{"formula": "CoAu4Cu3", "sg": "P3m1", "xc": "DFT (PBEsol)", "V/N [Å^3/atom]": 14.4}